Calculated properties

DFT-r2SCAN run on KCoVS3 in P21/m finished: volume = 20 Å³/atom
r2SCAN+rVV10 run on rhombohedral yttrium indium arsenide (Y2InAs) in R-3m finished: field gradient Vzz (As) = 1.60 ×10²¹ V/m², field gradient's asymmetry (As) = 0.00, quadrupole coupling size (As) = 12.0 MHz, highest NQR line (As) = 6.01 MHz
DFT-r2SCAN run on orthorhombic calcium scandium selenide (CaSc2Se3) in Immm finished: electrons per atom (filled shells, Sc 3d) = 1.9, band centre from the Fermi level (filled shells, Sc 3d) = -3.15 eV, electrons per atom (filled shells, Se 4p) = 5.0, band centre from the Fermi level (filled shells, Se 4p) = -4.94 eV
DFT-r2SCAN run on tetragonal scandium nickel ruthenium boride (Sc2NiRu5B2) in P4/mbm finished: permittivity at 633 nm (ε1) = -12, permittivity at 633 nm (ε2) = 20
r2SCAN+U+rVV10 run on monoclinic C2H7MnO8P in P2_1/c finished: elastic constant (C46) = 3.3 GPa
DFT-r2SCAN run on hexagonal intermetallic ScMo2 in P6_3/mmc finished: absorption of a small sphere in water (400 to 700 nm) = 12 μm²/μm³, absorption of a small sphere in water (700 to 1350 nm) = 3.4 μm²/μm³
DFT-r2SCAN run on Sr2GaSbS5 in Cmc21 finished: distance to the next valence band = 0.09 eV
DFT-r2SCAN run on monoclinic intermetallic Sc3MgIn2 in C2/m finished: states at the Fermi level = 0.69 per eV per atom
DFT-r2SCAN run on tetragonal intermetallic TaMo in P4/nmm finished: plasma frequency = 6.60 eV, rms Fermi velocity = 6.66 ×10⁵ m/s, resistivity times mean free path = 8.28 ×10⁻¹⁶ Ω m², lowest plasma frequency = 5.23 eV, highest plasma frequency = 7.19 eV, resistivity times mean free path along best axis = 6.94 ×10⁻¹⁶ Ω m²
r2SCAN+rVV10 run on tetragonal Tl5Se2I in I4/mcm finished: hole mass (in the ab plane) = 0.51 m_e, hole mass (along c) = 0.23 m_e
r2SCAN+rVV10 run on rhombohedral bismuth tin sulfide (Bi2SnS4) in R-3m finished: elastic constant (C11) = 94.6 GPa, elastic constant (C12) = 27.9 GPa, elastic constant (C13) = 22.6 GPa, elastic constant (C33) = 42.1 GPa, elastic constant (C44) = 21.3 GPa, elastic constant (C14) = 10.6 GPa
DFT-r2SCAN run on orthorhombic intermetallic Pd6AuZn5 in Immm finished: colour CIELAB (L*) = 79, colour CIELAB (a*) = 4, colour CIELAB (b*) = 3, colour CIELAB (C*) = 5